When a single boron atom on the (0001) face of ruthenium is calculated with transition-state theory on RPBE with r²SCAN+rVV10's prefactor (remark: the same calculation in r2SCAN+rVV10 missed its lab check on barriers), the rate constant k_hop(25 °C) per path, easiest direction is 42000 s⁻¹, the rate constant k_hop(100 °C) per path, easiest direction is 2e+06 s⁻¹, the rate constant k_hop(250 °C) per path, easiest direction is 1.7e+08 s⁻¹ and the rate constant k_hop(400 °C) per path, easiest direction is 1.9e+09 s⁻¹. We ran transition-state theory on PBEsol with r²SCAN+rVV10's prefactor on a single Mo adatom on Cu(100) under 3% of biaxial compression (remark: not checked against measurements) and found that its rate constant k_hop(25 °C) per path, easiest direction is 7500 s⁻¹, its rate constant k_hop(100 °C) per path, easiest direction is 390000 s⁻¹, its rate constant k_hop(250 °C) per path, easiest direction is 3.5e+07 s⁻¹ and its rate constant k_hop(400 °C) per path, easiest direction is 4.2e+08 s⁻¹.